Computed values

We ran PBE+U on Ca2ScFe3O8 (No. 123) and found that its magnetic moment is 0.00 μB/atom.
When CdMn3Se4 (No. 156) ((0001) biaxial strain, ε_∥ = +2.4%, ε_⊥ = 0) is calculated with optB86b-vdW+U, the magnetic moment is 1.88 μB/atom.
When Ta2MnFe (No. 123) is calculated with WC, the magnetic moment is 0.19 μB/atom.
We ran PBE on B2 CoFe and found that its magnetic moment is 2.29 μB/atom. In the lab, it shows a saturation moment per atom of 2.5 μB (0 K).
When Co2Cu (No. 140) is calculated with LDA (VWN), the magnetic moment is 1.09 μB/atom.
When Fe2Co3Ni3 (No. 115) (under biaxial strain of -3% in the (001) plane) is calculated with PW91, the magnetic moment is 1.52 μB/atom.
When VZrS4 (No. 164) (using the HfZrS4 cell parameters) is calculated with PBE+D3(BJ), the magnetic moment is 0.18 μB/atom.
When Hf10NiBi5 (No. 97) is calculated with PBE, the magnetic moment is 0.00 μB/atom.
We ran TPSS on Mn2Cu3 (No. 12) and found that its magnetic moment is 1.35 μB/atom.
When TiOHCl (Pmm2) (+0.8% biaxial strain in the (001) plane) is calculated with PBEsol, the magnetic moment is 0.29 μB/atom.
We ran r2SCAN on ZrCr3N4 (No. 65) and found that its magnetic moment is 1.07 μB/atom.
When CoPdNi (P3m1) (-3% biaxial strain in the (11-20) plane) is calculated with PBEsol, the magnetic moment is 0.93 μB/atom.
When YVSe2Te2 (P-6m2) is calculated with LDA, the magnetic moment is 0.00 μB/atom.
When a sheet of MnS is calculated with LDA, the magnetic moment is 0.48 μB/atom.
We ran r2SCAN on RuCo3Ni (No. 160) (using the FeCo3Ni cell parameters) and found that its magnetic moment is 1.25 μB/atom.
When GdCl3 (No. 176) (uniaxially strained by +2% along [0001]) is calculated with PBEsol, the magnetic moment is 1.75 μB/atom. Experiment gives unstrained GdCl3 (P63/m) a saturation moment per atom of 1.75 μB.
When VPt2Se6 (C2/m) is calculated with r2SCAN+rVV10, the magnetic moment is 0.18 μB/atom.
When Mn3CuP2O9 (No. 2) is calculated with r2SCAN, the magnetic moment is 0.00 μB/atom.
When VSnSe4 (No. 156) (at 1.5 GPa) is calculated with PBE+D3(BJ), the magnetic moment is 0.18 μB/atom.
We ran TPSS on CoCu (Pmmn) (on the lattice of PtCu) and found that its magnetic moment is 0.87 μB/atom.
We ran PBEsol on CaCu5-type LaNi5 (under biaxial strain of -1.5% in the (11-20) plane) and found that its magnetic moment is 0.18 μB/atom.
When CuZnCl4 (No. 115) ((001) biaxial strain, ε_∥ = -2.25%, ε_⊥ = 0) is calculated with PBE+D3(BJ), the magnetic moment is 0.13 μB/atom.
When TaCoAl2 (No. 69) (+1.6% uniaxial deformation along [010], cell otherwise fixed) is calculated with PBEsol, the magnetic moment is 0.00 μB/atom.
We ran rSCAN on MgNiCr4O8 (No. 216) and found that its magnetic moment is 1.01 μB/atom.
We ran PBE on ordered CoGe0.4Si0.6 (No. 123) (under biaxial strain of +1% in the (001) plane) and found that its magnetic moment is 0.31 μB/atom.
We ran r2SCAN on NbV3Se8 (C2/m) and found that its magnetic moment is 0.35 μB/atom.
When MnCoNi6 (No. 123) (under biaxial strain of -0.8% in the (001) plane) is calculated with PBEsol, the magnetic moment is 1.13 μB/atom.
When NiPS3 (No. 12) (under biaxial strain of +2% in the (001) plane) is calculated with PBE+D3(BJ), the magnetic moment is 0.00 μB/atom.
We ran PBEsol on Ti3Cr3Al2C4 (No. 164) and found that its magnetic moment is 0.04 μB/atom.
We ran PBEsol on TiTa3Co8 (P-4m2) (-3% biaxial strain in the (001) plane) and found that its magnetic moment is 0.17 μB/atom.
We ran r2SCAN on LiCr4Co3O12 (No. 204) and found that its magnetic moment is 0.20 μB/atom.
We ran r2SCAN on Ag4Mn2O5 (No. 70) and found that its magnetic moment is 0.00 μB/atom.